Computed values

## InGaZnO4 (space group P2/m), Pt on Ga's site, with its cations ordered, in its lowest form at each charge
r2SCAN results
remark: not checked against measurements
transition level above valence band (0/-1): 1.61 eV
pressure coefficient of the transition level's height above the valence band (0/-1): 6 meV/GPa
pressure coefficient of the transition level's depth below the conduction band (0/-1): 14 meV/GPa

## N adsorbed on free-standing monolayer 1T-SnS2
rev-vdW-DF2 results
remark: the same atoms are lower as another defect; such values missed their lab check
transition level above valence band (+2/+1): -0.40 eV
transition level below conduction band (+2/+1): 1.89 eV
transition level relative to the vacuum level (+2/+1): -7.35 eV
transition level above valence band (+1/0): 0.50 eV
transition level below conduction band (+1/0): 0.98 eV
transition level relative to the vacuum level (+1/0): -6.44 eV

## β-trisilicon tetranitride (space group P6_3/m), nitrogen-site arsenic, nitrogen site having 3 silicon neighbours, mean distance 1.73 Å, excess of spin-up over spin-down worth 0 μB at charge +2 and 1 μB at charge +1
DD-r2SCAN results
remark: one charge is never the lowest (negative U)
transition level above valence band (+2/+1): 2.10 eV
transition level below conduction band (+2/+1): 4.85 eV

## Al7BN8 (space group Cm), W on Al's site, an ordered alloy, on the 4b site with 4 N neighbours at a mean 1.90 Å
HSE06 results
remark: spin-orbit coupling matters here, and is left out; less sure for a partly filled d or f shell; the carriers may be the host's own; a charge may not be stable; the host's gap may be too narrow
transition level above valence band (-1/-2): 4.55 eV
transition level below conduction band (-1/-2): 0.51 eV